Calculated properties

| Crystal | Space group | Method | Remark | Energy of mixing from ScAl and NiAl in the Pm-3m structure [meV/atom] |
|---|---|---|---|---|
| Al3Ni2Sc | P-3m1 | PBEsol | doubtful: the cell and its end members may not have kept one structure | 75.41 |